DFT results

PBEsol gives ordered Ta0.25Nb0.75N (space group R-3m, No. 166) (at 3 GPa) a ΔV/V0 of -0.868 %.
PBE+D3(BJ) gives AuAlI4 (space group R-3m) (at 2 GPa) a ΔV/V0 of -6.119 %.
PBE gives ZnSiN2 (space group P3m1, No. 156) (at 3 GPa) a ΔV/V0 of -1.700 %.
PBE gives FeGa2Te4 (space group P-42m, No. 111) (at 6 GPa) a ΔV/V0 of -13.19 %.
PBEsol gives ordered K0.5Li0.5NbO3 (space group R32, No. 155) (at 3 GPa) a ΔV/V0 of -2.203 %.
rev-vdW-DF2 gives WReS4 (space group P-6m2, No. 187) (at 4.5 GPa) a ΔV/V0 of -7.416 %.
PBE+D3(BJ) gives SnSbCl (space group P3m1) (at 2 GPa) a ΔV/V0 of -5.541 %.
PBEsol predicts that V2Se5 (space group I4/mmm, No. 139) (at 2 GPa) has a ΔV/V0 of -4.217 %.
r²SCAN predicts that KAgBr2 (space group P-3m1) (at 2 GPa) has a ΔV/V0 of -6.055 %.
PBE predicts that CuMnO2 (space group P4/mmm, No. 123) (at 3 GPa) has a ΔV/V0 of -3.147 %.
r²SCAN predicts that TaNb2N3 (space group P-3m1, No. 164) (at 2.5 GPa) has a ΔV/V0 of -0.747 %.
PBEsol gives TaW3C2 (space group P63/mmc, No. 194) (at 4 GPa) a ΔV/V0 of -1.272 %.
r²SCAN gives Hf3Nb3C4 (space group P3m1, No. 156) (at 2.5 GPa) a ΔV/V0 of -1.367 %.
r²SCAN gives Pb2ZrTaO6 (space group P4/mmm) (at 12 GPa) a ΔV/V0 of -5.558 %.
rev-vdW-DF2 gives PbSiCSn (space group P3m1, No. 156) (at 4.5 GPa) a ΔV/V0 of -6.699 %.
r²SCAN gives CuBiF4 (space group R-3m, No. 166) (at 5 GPa) a ΔV/V0 of -5.792 %.
PBEsol predicts that ordered Ca0.5Sr0.5SnO3 (space group P4/mmm, No. 123) (at 4 GPa) has a ΔV/V0 of -2.345 %.
PBE gives ordered CuS0.5Se0.5 (space group P3m1, No. 156) (at 15 GPa) a ΔV/V0 of -13.67 %.
PBEsol gives Mg2CdFeO4 (space group P4/mmm, No. 123) (at 5 GPa) a ΔV/V0 of -4.194 %.
PBE predicts that LaYGa2O6 (space group R32, No. 155) (at 5 GPa) has a ΔV/V0 of -2.819 %.
r²SCAN predicts that RuCo3Si8 (space group R-3m) (at 2 GPa) has a ΔV/V0 of -1.000 %.
r²SCAN predicts that Au4SnSb (space group R3, No. 146) (at 4 GPa) has a ΔV/V0 of -3.786 %.
rev-vdW-DF2 gives ordered Ge0.5Sn0.5S (space group P4mm, No. 99) (at 4 GPa) a ΔV/V0 of -10.54 %.
PBE predicts that VMoCo2Si2 (space group P-4m2, No. 115) (at 1.5 GPa) has a ΔV/V0 of -0.728 %.
PBEsol gives beta-Si3N4 (space group P63/m) (at 3 GPa) a ΔV/V0 of -1.200 %.
PBE gives Na2PbSnO4 (space group P-6m2, No. 187) (at 5 GPa) a ΔV/V0 of -6.738 %.
PBEsol gives LiInCl4 (space group R-3m) (at 6 GPa) a ΔV/V0 of -13.43 %.
PBE gives Ta5NbC6 (space group P-6, No. 174) (at 1.5 GPa) a ΔV/V0 of -0.608 %.
r²SCAN gives LaScO3 (space group P3m1, No. 156) (at 8 GPa) a ΔV/V0 of -5.540 %.
PBEsol gives VNb3N4 (space group R-3m, No. 166) (at 10 GPa) a ΔV/V0 of -2.796 %.
PBEsol predicts that zeta′-Ag2Ga (at 3 GPa) has a ΔV/V0 of -2.549 %.
PBEsol gives LaCu2 (space group P6/mmm, No. 191) (at 4.5 GPa) a ΔV/V0 of -5.776 %.